DFT results

PBEsol gives N substituting for O (N_O) (next to 2 Mg and 2 Zn) in MgZn3O4 (Pmm2, no. 25) (25% N) a cell length a of 3.162 Å, a lattice constant b of 6.420 Å, a unit cell dimension c of 4.716 Å, an average distance from the dopant site to its 4 nearest neighbors of 1.993 Å and a change in average atomic volume of 1.034 %.
HSE06@PBE predicts that a (100)-oriented rutile-type SiO2 surface (8.4 Å film) has an electron affinity of 3.38 eV. Measurements on SiO2 (amorphous) find an electron affinity of 0.9 eV (298 K).
HSE06@PBE gives a (11-20)-oriented SiSn surface (P6_3mc, no. 186) (4.2 Å film, hydrogen-capped) a theoretical electronic band gap of 3.34 eV.
SevenNet-0+D3(BJ) (machine-learned potential) predicts that the (10-10) surface of wurtzite ZnTe (P63mc) (7.4 Å film) has a surface energy per unit area of 0.40 J/m2. Measurements on ZnTe (F-43m) find a surface energy of 0.56 J/m² ((110) face, fracture energy, fracture experiments).
TPSS predicts that Cd3Hg3S2Se4 (P3m1, no. 156) (remark: doubtful: it includes the strain energy of another functional's geometry) has an enthalpy of formation of -0.37 eV/atom.
PBEsol gives a (010)-oriented FeNiSi2 surface (Pmn2_1, no. 31) (5.3 Å film) (remark: doubtful) a WF of 5.03 eV.
HSE03 gives the (001) surface of YbTe (Fm-3m) (6.2 Å film) (remark: 4f levels left out) a theoretical direct gap Eg,dir of 2.497 eV.
PBEsol gives a (10-10)-oriented Co2NiSi6 surface (P-3m1, no. 164) (6.5 Å film) a surface energy per unit area of 2.13 J/m2.